First-principles data

compound & symmetry & system & functional & result & experimental value \\
\hline
tetragonal FeMo$_{2}$O$_{4}$ & I4$_{1}$/amd & - & r2SCAN+U & E$_{form}$ -1.8 eV atom⁻¹ & - \\
delta-Pd$_{2}$Al$_{3}$ & P$\bar{3}$m1 & - & DFT-r2SCAN & E$_{form}$ -0.8 eV atom⁻¹ & - \\
tetragonal Hf$_{2}$TiN$_{3}$ & I4/mmm & - & DFT-r2SCAN & net magnetization 0.0 μB/atom & - \\
tetragonal Sr$_{2}$GeVO$_{6}$ & I4/mmm & (114) slab & DFT-r2SCAN & E$_{surf}$ 1.1 J m⁻² & - \\
Ta5W2C5 & I4/mmm & - & DFT-r2SCAN & atomic volume 12 Å^3/atom & - \\
triclinic Mo$_{4}$Cr$_{4}$Tc$_{4}$Si$_{23}$ & P1 & - & DFT-r2SCAN & incompressibility 219 GPa & - \\
tetragonal NbZnAlGe & I$\bar{4}$m2 & - & DFT-PBEsol & incompressibility 138 GPa & - \\
monoclinic K$_{7}$Tl$_{3}$Hg$_{9}$MoS$_{20}$ & C2 & - & r2SCAN+rVV10 & incompressibility 24 GPa & - \\
Li2Al7O2N6F & I-4m2 & - & DFT-r2SCAN & modulus of rigidity 90 GPa; Young's modulus E 224 GPa & - \\
Al7As3S6 & F222 & - & r2SCAN+rVV10 & E$_{form}$ -0.9 eV atom⁻¹ & - \\
trigonal RbBa$_{3}$Ir$_{6}$O$_{19}$ & P$\bar{3}$m1 & - & DFT-r2SCAN & volumetric mass density 7.85 g cm⁻³; formation energy with respect to competing phases 130 meV/atom; energy of cohesion 4.88 eV atom⁻¹; total DOS at the Fermi energy 0.43 per eV per atom & - \\
orthorhombic Ba$_{3}$Ru$_{2}$O$_{9}$ & Cmcm & - & DFT-r2SCAN & atomic volume 15 Å^3/atom & - \\
rhombohedral NiPt$_{3}$ & R$\bar{3}$m & - & DFT-r2SCAN & largest local moment 1.10 Bohr magnetons; magnetization 0.00 T; abs(P(E$_{F}$)) 0.00 %; energy gain of the FM state over the most stable alternative spin configuration -10 meV per magnetic atom & - \\
trigonal CsNO$_{2}$ (cesium nitrite) & P3$_{1}$21 & - & DFT-r2SCAN & volumetric mass density 3.06 g cm⁻³; formation energy with respect to competing phases 16 meV/atom; energy of cohesion 3.76 eV atom⁻¹ & CsNO2 (cubic, Pm-3m): density 3.5 g/cm³ \\
PdAl4F15 & C2 & (100) surface & DFT-r2SCAN & CO bond distance in the adsorbed state 1.121 Å & - \\
orthorhombic Ca$_{2}$MgTeSe$_{2}$ & Immm & - & r2SCAN+rVV10 & volumetric mass density 4.18 g cm⁻³; formation energy with respect to competing phases 62 meV/atom; energy of cohesion 4.21 eV atom⁻¹ & - \\